Simulation summary

compound & system & functional & remark & result \\
\hline
Ge_2Si≡Ge• defect near the interface of SiO$_2$ on unstrained Si$_{0.25}$Ge$_{0.75}$(001) & 0.5 Å into the Si0.25Ge0.75 from interface 2, total charge 0, reaction: Ge• + H2 → Ge-H + H & LC-ωPBE & one path at one site in one model; the released atom ends up bonded, not free; more than one step, with one saddle converged; the same calculation in HSE06 missed its lab check & apparent activation energy relative to the separated neutral dangling bond and gas-phase H$_2$ 1.32 eV \\
near-interface dangling-bond defect on a C atom bonded to three Si atoms, in SiO$_2$ on the polar (0001)/(000-1) surfaces of 4H-SiC & 0.8 Å into the 4H-SiC from interface 2, the C face, (000-1), of 4H-SiC against SiO2, total charge 0, reaction: C• + H2 → C-H + H & r2SCAN+rVV10 & one path at one site in one model; the H2 is bound to the site; the released atom ends up bonded, not free; the same calculation in HSE06 missed its lab check & apparent activation energy relative to the separated neutral dangling bond and gas-phase H$_2$ 0.99 eV; final-state energy, E$_{FS}$, with the bare neutral dangling bond and H$_2$ in the gas phase as the energy zero 0.09 eV; reaction energy at infinite separation of reactants and products 0.35 eV \\
near-interface Ge DB (three O back bonds) in nitrided GeO$_2$ on Ge(001) & 5.1 Å into the amorphous GeO2 from interface 1, total charge 0, reaction: Ge• + H2 → Ge-H + H & r2SCAN+rVV10 & one path at one site in one model; a doubtful saddle; no saddle lies above both ends; not checked against measurements & apparent activation energy relative to the separated neutral dangling bond and gas-phase H$_2$ 0.92 eV \\
near-interface N dangling bond back-bonded to three Ga for Si3N4 on polar GaN faces & 1.0 Å into the GaN from interface 2, the N face, (000-1), of GaN against Si3N4, total charge 0, reaction: among the atoms of N• + H2, a step that breaks N-Si and forms N-H and Si-N & HSE & one path at one site in one model; a more direct path may be much lower; the dangling bond's spin starts on another atom; not checked against measurements & apparent activation energy relative to the separated neutral dangling bond and gas-phase H$_2$ 0.63 eV \\
a Si dangling bond (backed by two Si and one O) near the interface of HfO2 on Si(001) & 0.4 Å into the Si from interface 1, the upper (001) face of Si against HfO2, total charge 0, reaction: Si• + H2 → Si-H + H & LC-ωPBE & one path at one site in one model; the released atom ends up bonded, not free; an end point may not be fully relaxed; more than one step, with one saddle converged; the same calculation in HSE06 missed its lab check & apparent activation energy relative to the separated neutral dangling bond and gas-phase H$_2$ 0.95 eV \\
N dangling bond (backed by two Si) near the interface of Si$_4$O$_5$N$_2$ on Si(001) & 4.6 Å into the amorphous Si4O5N2 from interface 2, total charge 0, reaction: N• + H2 → N-H + H & LC-ωPBE & one path at one site in one model; not checked against measurements & apparent activation energy relative to the separated neutral dangling bond and gas-phase H$_2$ 0.42 eV; final-state energy, E$_{FS}$, with the bare neutral dangling bond and H$_2$ in the gas phase as the energy zero -0.54 eV; reaction energy at infinite separation of reactants and products -0.55 eV \\
threefold-coordinated Si atom bonded to two Si and one O near the interface in HfO$_2$ on Si(001) with a nitrided SiO$_2$ interlayer & 0.4 Å into the Si from interface 4, the lower (001) face of Si against SiO2, total charge 0, reaction: Si• + H2 → Si-H + H & r2SCAN+rVV10 & one path at one site in one model; the released atom ends up bonded, not free; more than one step, with one saddle converged; the same calculation in HSE06 missed its lab check & apparent activation energy relative to the separated neutral dangling bond and gas-phase H$_2$ 0.84 eV \\
dangling bond on an N atom bonded to two Si, near Si$_3$N$_4$/polar-Al$_{0.25}$Ga$_{0.75}$N interfaces & 5.5 Å into the amorphous Si3N4 from interface 1, the metal face, (0001), of Al0.25Ga0.75N against Si3N4, total charge 0, reaction: N• + H2 → N-H + H & LC-ωPBE & one path at one site in one model; an end point may not be fully relaxed; more than one step, with one saddle converged; not checked against measurements & apparent activation energy relative to the separated neutral dangling bond and gas-phase H$_2$ 1.21 eV \\
a Ga dangling bond (backed by two As and one O) near the interface of Al2O3 on cation-terminated In0.5Ga0.5As(001) & 0.5 Å into the In0.5Ga0.5As from interface 2, the lower cation-terminated (001) face of In0.5Ga0.5As against Al2O3, total charge 0, reaction: Ga• + H2 → Ga-H + H & r²SCAN & one path at one site in one model; the released atom ends up bonded, not free; not checked against measurements & apparent activation energy relative to the separated neutral dangling bond and gas-phase H$_2$ 0.98 eV; reaction energy at infinite separation of reactants and products 1.65 eV \\
dangling bond on a Si atom with two Si-Ge bonds and one Si-Si bond near the interface of a HfO$_2$/SiO$_2$ gate stack on Si$_{0.75}$Ge$_{0.25}$(001) pseudomorphically strained to Si & 0.6 Å into the Si0.75Ge0.25 from interface 4, the lower (001) face of Si0.75Ge0.25 against SiO2, total charge 0, reaction: Si• + H2 → Si-H + H & LC-ωPBE & one path at one site in one model; the released atom ends up bonded, not free; an end point may not be fully relaxed; more than one step, with one saddle converged; the same calculation in HSE06 missed its lab check & apparent activation energy relative to the separated neutral dangling bond and gas-phase H$_2$ 1.33 eV \\
a C dangling bond (backed by three Si) near the interface of Al2O3 on 4H-SiC(0001) & 0.9 Å into the 4H-SiC from interface 2, the C face, (000-1), of 4H-SiC against Al2O3, total charge 0, reaction: C• + H2 → C-H + H & RPBE & one path at one site in one model; the released atom ends up bonded, not free; no saddle lies above both ends; the same calculation in HSE06 missed its lab check & apparent activation energy relative to the separated neutral dangling bond and gas-phase H$_2$ 1.29 eV \\
Ge dangling bond with two Ge and one O back bonds near the Ge(001)/Al$_2$O$_3$ interface & 0.3 Å into the Ge from interface 2, the lower (001) face of Ge against Al2O3, total charge 0, reaction: Ge• + H2 → Ge-H + H & LC-ωPBE & one path at one site in one model; the released atom ends up bonded, not free; an end point may not be fully relaxed; more than one step, with one saddle converged; not checked against measurements & apparent activation energy relative to the separated neutral dangling bond and gas-phase H$_2$ 1.32 eV \\
an N dangling bond (backed by three Ga) near the interface of Al2SiO5 on GaN(0001) & 1.1 Å into the GaN from interface 2, the N face, (000-1), of GaN against Al2SiO5, total charge 0, reaction: N• + H2 → N-H + H & HISS & one path at one site in one model; the released atom ends up bonded, not free; a doubtful saddle; no saddle lies above both ends; not checked against measurements & apparent activation energy relative to the separated neutral dangling bond and gas-phase H$_2$ 0.68 eV \\
•Ga≡N3 defect near the SiO$_2$/GaN(1$\bar{1}$00) interface & 0.7 Å into the GaN from interface 1, total charge 0, reaction: Ga• + H2 → Ga-H + H & HISS & one path at one site in one model; a doubtful saddle; no saddle lies above both ends; not checked against measurements & apparent activation energy relative to the separated neutral dangling bond and gas-phase H$_2$ 1.32 eV \\
N DB with three Ga back bonds near the Al$_2$O$_3$/(0001) GaN interface & 1.1 Å into the GaN from interface 2, the N face, (000-1), of GaN against Al2O3, total charge 0, reaction: among the atoms of N• + H2, a step that breaks N-H and forms N-H & HSE & one path at one site in one model; a more direct path may be much lower; the dangling bond's spin starts on another atom; not checked against measurements & apparent activation energy relative to the separated neutral dangling bond and gas-phase H$_2$ 0.87 eV \\
N dangling bond (backed by two Si) near the interface of Si$_3$N$_4$ on Si(001) & 3.3 Å into the amorphous Si3N4 from interface 1, total charge 0, reaction: N• + H2 → N-H + H & LC-ωPBE & one path at one site in one model; the bonds that change differ from those named; an end point may not be fully relaxed; more than one step, with one saddle converged; not checked against measurements & apparent activation energy relative to the separated neutral dangling bond and gas-phase H$_2$ 0.63 eV \\